Computed values

intermetallic AgAl(001) (P21/m, no. 11), 19.9 Å thick film; r2SCAN; surface formation energy 1.00 J m⁻²
Ti2Ta2Zn (Fmmm), (100) surface, 3.5 Å film; r2SCAN; surface formation energy 2.18 J m⁻²
KCuS (Pnma), (001) surface, 6.2 Å film; r²SCAN+D3(BJ)-ATM; surface formation energy 0.27 J m⁻²
Cd3Hg2STe4(11-20) (R3m, no. 160), 9.0 Å thick film; LDA (remark: doubtful: it includes the strain energy of another functional's geometry); surface formation energy 0.28 J m⁻²
intermetallic Ti2Ni3Cu(11-20) (P-3m1, no. 164), 4.1 Å thick film; EAM (force field); surface formation energy 1.65 J m⁻²
intermetallic Ca3PtGa3Sn2(10-10) (P-62m, no. 189), 12.5 Å thick film; PBEsol; surface formation energy 0.82 J m⁻²
Hf2Ru (P4/mmm), (101) surface, 12.3 Å film; HSE06 (remark: doubtful: it includes the strain energy of another functional's geometry); surface formation energy 2.38 J m⁻²
intermetallic NiAgCu5(100) (I4mm, no. 107), 6.6 Å thick film; EAM (force field); surface formation energy 1.58 J m⁻²
intermetallic Mg2Pt3Al(010) (Cmmm, no. 65), 6.2 Å thick film; PBEsol; surface formation energy 1.76 J m⁻²
InGa3BP5(11-20) (R3m, no. 160), 7.6 Å thick film; rev-vdW-DF2 (remark: doubtful: it includes the strain energy of another functional's geometry); surface formation energy 0.63 J m⁻²
magnesium tantalum oxide (Mg2Ta2O7) (P-1, no. 2), (010) facet, 5.1 Å thick film; r2SCAN; surface formation energy 0.94 J m⁻²
Co3Zn (R-3m), (10-10) surface, 5.1 Å film; PET-OMat-S (machine-learned potential); surface formation energy 1.92 J m⁻²
lanthanum zinc arsenide (LaZn2As2) (P-3m1, no. 164), (10-11) facet, 9.7 Å thick film; vdW-DF2 (remark: doubtful: it includes the strain energy of another functional's geometry); surface formation energy 0.45 J m⁻²
B19 WIr (Pmma), (001) surface, 4.8 Å film; LDA (VWN) (remark: doubtful: it includes the strain energy of another functional's geometry); surface formation energy 2.91 J m⁻²
intermetallic Y3Pd2(100) (P4/mbm, no. 127), 11.5 Å thick film; MEAM (force field); surface formation energy 2.50 J m⁻²
titanium telluride (Ti5Te4) (I4/m, no. 87), (101) facet, 6.9 Å thick film; LDA (remark: doubtful: it includes the strain energy of another functional's geometry); surface formation energy 1.33 J m⁻²
intermetallic IrSn4(010) (Ccce, no. 68), 23.0 Å thick film; PET-MAD-S 1.6 (machine-learned potential); surface formation energy 0.65 J m⁻²
titanium zinc arsenide (Ti6ZnAs2) (P-62m, no. 189), (10-10) facet, 17.8 Å thick film; r²SCAN+D3(BJ); surface formation energy 2.47 J m⁻²
intermetallic Sr2PdIn2Sn4(101) (I4/mmm, no. 139), 5.7 Å thick film; vdW-DF-C09 (remark: doubtful: it includes the strain energy of another functional's geometry); surface formation energy 0.73 J m⁻²
intermetallic TiAu2(101) (I4/mmm, no. 139), 12.7 Å thick film; r²SCAN+D3(BJ)-ATM; surface formation energy 2.16 J m⁻²
ScCuSSe(110) (C2/m, no. 12), 10.7 Å thick film; r²SCAN+SOC (remark: doubtful: it includes the strain energy of another functional's geometry); surface formation energy 0.67 J m⁻²
intermetallic CaLaZn(100) (I4mm, no. 107), 5.4 Å thick film; r2SCAN; surface formation energy 0.88 J m⁻²
lanthanum thallium telluride (LaTl5Te4) (C2/m, no. 12), (010) facet, 6.9 Å thick film; r2SCAN; surface formation energy 0.32 J m⁻²
BaZrPd2Sb2 (P-3m1), (11-20) surface, 9.1 Å film; PET-OMAD-S (machine-learned potential); surface formation energy 0.95 J m⁻²
intermetallic VPt(110) (P4/mmm, no. 123), 13.2 Å thick film; r²SCAN+SOC; surface formation energy 2.85 J m⁻²
intermetallic LaYAgAl(110) (F-43m, no. 216), 5.2 Å thick film; PET-OMAD-S (machine-learned potential); surface formation energy 0.85 J m⁻²
intermetallic Ti2Ni2Zn3(0001) (R-3m, no. 166), 12.4 Å thick film; LDA (remark: doubtful: it includes the strain energy of another functional's geometry); surface formation energy 1.52 J m⁻²
intermetallic V3Ir(110) (Fm-3m, no. 225), 6.3 Å thick film; PBEsol; surface formation energy 3.10 J m⁻²
ZrTiNi2Ge2 (R3m), (11-20) surface, 6.0 Å film; PBEsol; surface formation energy 2.34 J m⁻²
zinc niobium fluoride (ZnNbF6) (P312, no. 149), (11-20) facet, 7.5 Å thick film; r2SCAN; surface formation energy 0.83 J m⁻²
intermetallic Rh3Co7(110) (Amm2, no. 38), 7.8 Å thick film; PBEsol; surface formation energy 2.72 J m⁻²
strontium copper nickel phosphide (SrCuNiP2) (I-4m2, no. 119), (100) facet, 10.0 Å thick film; rMS-RPBEl (remark: doubtful: it includes the strain energy of another functional's geometry); surface formation energy 0.88 J m⁻²